First-principles data

When Sn (tin) (#194) is calculated with r²SCAN+D3(BJ), the density of states within about 0.2 eV of the Fermi level is 0.026 states/eV per atom.
We ran r²SCAN on the (110) surface of Cu1 Ni5 (#123) (slab thickness = 6.9 Å) and found that its density of states within about 0.2 eV of the Fermi level is 1.189 states/eV per atom, its spin polarisation near the Fermi level is -70.34 % and its largest spin moment on one atom is 0.879 μB.
When the (100) surface of Co2 Cu5 (#71) (slab thickness = 6.1 Å) is calculated with PBEsol (remark: doubtful), the density of states within about 0.2 eV of the Fermi level is 0.968 states/eV per atom and the spin polarisation near the Fermi level is -72.09 %.
We ran r²SCAN on the (10$\bar{1}$0) surface of In1 Rh1 Y1 (#189) (slab thickness = 12.8 Å) and found that its density of states within about 0.2 eV of the Fermi level is 0.686 states/eV per atom.
When a (010)-oriented slab of Hf2 In3 Zr1 (~13 Å thick ({110} of the parent tetragonal lattice)) is calculated with HSE06, the density of states within about 0.2 eV of the Fermi level is 0.512 states/eV per atom.
We ran optB88-vdW on the (110) surface of Al1 Ir1 Rh1 Zn1 (#216) (slab thickness = 8.4 Å) (remark: doubtful) and found that its density of states within about 0.2 eV of the Fermi level is 0.571 states/eV per atom.
We ran r²SCAN+SOC on the (110) surface of Nb1 Ta8 (#139) (slab thickness = 20.9 Å) and found that its density of states within about 0.2 eV of the Fermi level is 1.332 states/eV per atom.
When the (100) surface of Sc4TiO4Se4 (C2/m) (6.6 Å film) is calculated with HSE06, the density of states within about 0.2 eV of the Fermi level is 0.261 states/eV per atom.
When Ga2 In3 P1 Sb4 (#44) is calculated with PBEsol, the density of states within about 0.2 eV of the Fermi level is 0.041 states/eV per atom, the shear modulus (Hill average) is 25.06 GPa, the Young's modulus (Hill average) is 64.35 GPa, the Poisson's ratio (Hill average) is 0.284, the Vickers hardness (empirical estimate) is 3.784 GPa and the longitudinal speed of sound in a polycrystal is 3.882 km/s.
When the (101) surface of AuAg2S2 (I4/mmm) (10.8 Å film) is calculated with PBEsol, the density of states within about 0.2 eV of the Fermi level is 0.260 states/eV per atom.
We ran PBEsol+D3(BJ) on a (100)-oriented slab of Ag2 In1 Mg2 (ca. 8 Å thick, in the ordered crystal's own setting) and found that its density of states within about 0.2 eV of the Fermi level is 0.395 states/eV per atom.
When Hf2CSn (R3m) is calculated with r²SCAN+SOC, the density of states within about 0.2 eV of the Fermi level is 0.329 states/eV per atom and the mean Fermi velocity is 6.717 10⁵ m/s.
We ran r²SCAN+SOC on the (001) surface of Bi1 Pt1 Se1 (#198) (slab thickness = 12.9 Å) and found that its density of states within about 0.2 eV of the Fermi level is 0.310 states/eV per atom.
We ran vdW-DF2 on the (100) surface of Ga1 Ti1 Zn1 Zr1 (#119) (slab thickness = 8.3 Å) and found that its density of states within about 0.2 eV of the Fermi level is 1.090 states/eV per atom.
When Ag5 Se1 (#189) is calculated with rMS-RPBEl, the density of states within about 0.2 eV of the Fermi level is 0.149 states/eV per atom.
We ran HSE06 on the (010) surface of Fe$_{3}$B (triiron boride) (#62) (slab thickness = 6.5 Å) and found that its density of states within about 0.2 eV of the Fermi level is 0.242 states/eV per atom, its spin polarisation near the Fermi level is 11.77 % and its largest spin moment on one atom is 2.955 μB.
We ran HSE03 on the (100) surface of Co1 Pt2 W1 (#139) (slab thickness = 5.7 Å) (remark: doubtful) and found that its density of states within about 0.2 eV of the Fermi level is 0.381 states/eV per atom and its spin polarisation near the Fermi level is 0.05 %.
When the (110) surface of Heusler Ni$_{2}$CuSb (slab thickness = 6.3 Å) is calculated with PBEsol, the density of states within about 0.2 eV of the Fermi level is 0.609 states/eV per atom.
When the (001) surface of As1 In3 S2 (#71) (slab thickness = 11.9 Å) is calculated with PBEsol, the density of states within about 0.2 eV of the Fermi level is 0.342 states/eV per atom.
We ran PBEsol on the (11$\bar{2}$0) surface of Ge2 La1 Ni2 Zr1 (#164) (slab thickness = 8.3 Å) and found that its density of states within about 0.2 eV of the Fermi level is 0.816 states/eV per atom.
We ran r²SCAN+D3(BJ)-ATM on the (010) surface of Y2ZnSn (P21/m) (6.3 Å film) and found that its density of states within about 0.2 eV of the Fermi level is 0.842 states/eV per atom.
When the (110) surface of CoTe$_{2}$ (cobalt ditelluride) (#12) (slab thickness = 10.0 Å) is calculated with PBEsol, the density of states within about 0.2 eV of the Fermi level is 0.647 states/eV per atom.
When a (10-10) film of Sr2Ag6Sn (about 10 Å thick (on the ordered crystal's own axes)) is calculated with PBEsol, the density of states within about 0.2 eV of the Fermi level is 0.444 states/eV per atom.
We ran optB88-vdW on the (100) surface of Ca1 Ir2 Sc1 Ta1 (#119) (slab thickness = 8.7 Å) and found that its density of states within about 0.2 eV of the Fermi level is 0.850 states/eV per atom.